Calculated properties

We ran r2SCAN+rVV10 on monoclinic Tl3La2ScS6 in C2/m, No. 12 and found that its conduction-band effective mass at 5° from the a axis is 0.68 mₑ, its effective mass of electrons along the crystallographic b axis is 0.91 mₑ and its electron effective mass me* at 5° from the (001) normal is 1.8 mₑ. We ran r2SCAN on monoclinic Li2ZrSe3 in C2/m, No. 12 and found that its effective mass of electrons along the crystallographic b axis is 0.43 mₑ, its conduction-band effective mass at 6° from [101] is 0.49 mₑ and its conduction-band effective mass at 6° from [10−1] is 1.5 mₑ. When monoclinic TlAgScBr6 in C2, No. 5 is calculated with r2SCAN+rVV10, the effective electron mass at 11° to the a* axis is 1.9 mₑ, the effective mass of electrons along the crystallographic b axis is 7.2 mₑ and the me* (11° from [001]) is 8.2 mₑ. When orthorhombic CuBSe2 in Pna2_1, No. 33 is calculated with r2SCAN, the me*[001] is 0.33 mₑ, the effective mass of electrons along the crystallographic b axis is 0.68 mₑ and the electron effective mass along the a axis is 1.8 mₑ. We ran r2SCAN on orthorhombic SrHfF6 in Cmme, No. 67 and found that its electron effective mass along the a axis is 6.2 mₑ, its effective mass of electrons along the crystallographic b axis is 7.0 mₑ and its me*[001] is 38 mₑ. When trigonal TlMnFeCl6 in P312, No. 149 is calculated with r2SCAN+U+rVV10, the in-plane (ab) electron effective mass is 31 mₑ. When hexagonal SrRuO3 (SRO) in P6_3mc, No. 186 is calculated with r2SCAN, the in-plane (ab) electron effective mass is 4.0 mₑ and the me*[001] is 1.6 mₑ. We ran r2SCAN+U on trigonal Rb3NaMn2O8 in P-3m1, No. 164 and found that its in-plane (ab) electron effective mass is 4.0 mₑ and its me*[001] is 8.2 mₑ. We ran r2SCAN+rVV10 on tetragonal RbMg4As2P in P4/mmm, No. 123 and found that its in-plane (ab) electron effective mass is 0.34 mₑ and its me*[001] is 0.56 mₑ. We ran r2SCAN+rVV10 on rhombohedral UBr2F in R3m, No. 160 and found that its in-plane (ab) electron effective mass is 0.68 mₑ and its me*[001] is 2.7 mₑ. We ran r2SCAN on TmSc3(BO3)4 in P-1 and found that its conduction-band effective mass at 17° from [110] is 1.7 mₑ, its conduction-band effective mass at 16° from [1−11] is 2.0 mₑ and its conduction-band effective mass at 17° from [1−1−1] is 2.1 mₑ. We ran r2SCAN+rVV10 on trigonal AlSiSe3 in P-31m, No. 162 and found that its in-plane (ab) electron effective mass is 0.16 mₑ and its me*[001] is 0.29 mₑ. We ran r2SCAN+U on hexagonal LaCeBr6 in P-6, No. 174 and found that its me*[001] is 29 mₑ. We ran r2SCAN+rVV10 on hexagonal Ta6O13(TeO3)2 in P6_3/m, No. 176 and found that its in-plane (ab) electron effective mass is 2.4 mₑ and its me*[001] is 1.9 mₑ. We ran r2SCAN on Aurivillius-phase strontium bismuth tantalate in Cmc2_1, No. 36 and found that its me*[001] is 0.36 mₑ and its effective mass of electrons along the crystallographic b axis is 0.39 mₑ. We ran r2SCAN+rVV10 on trigonal HoAl3Cl12 in P3_112, No. 151 and found that its me*[001] is 27 mₑ. We ran r2SCAN+U on monoclinic LiVCl3 in C2/m, No. 12 and found that its conduction-band effective mass along the [101] axis is 1.9 mₑ and its effective mass of electrons along the crystallographic b axis is 12 mₑ. We ran r2SCAN+rVV10 on C30H26F8S2 in P-1 and found that its electron effective mass along the a axis is 1.4 mₑ. When triclinic Na3NiO3 in P-1, No. 2 is calculated with r2SCAN+U, the effective mass of electrons along the crystallographic b axis is 18 mₑ. When tetragonal AuCl (gold(I) chloride) in P4_2/ncm, No. 138 is calculated with r2SCAN+rVV10, the in-plane (ab) electron effective mass is 0.96 mₑ and the me*[001] is 1.4 mₑ. When monoclinic Hg2VO3(PO4) in Cm, No. 8 is calculated with r2SCAN, the effective mass of electrons along the crystallographic b axis is 1.2 mₑ, the conduction-band effective mass normal to the (001) plane is 1.5 mₑ and the electron effective mass along the a axis is 2.1 mₑ. When monoclinic HfBr2Cl6 in C2/c, No. 15 is calculated with r2SCAN+rVV10, the me* (2° from [001]) is 3.4 mₑ, the effective mass of electrons along the crystallographic b axis is 21 mₑ and the effective electron mass at 2° to the a* axis is 26 mₑ. When TaSbO5 in C2/c is calculated with r2SCAN, the effective electron mass at 4° to the a* axis is 0.50 mₑ, the me* (4° from [001]) is 0.71 mₑ and the effective mass of electrons along the crystallographic b axis is 1.2 mₑ. We ran r2SCAN+rVV10 on trigonal FrAg3S2 in P-3m1, No. 164 and found that its in-plane (ab) electron effective mass is 0.56 mₑ and its me*[001] is 0.53 mₑ.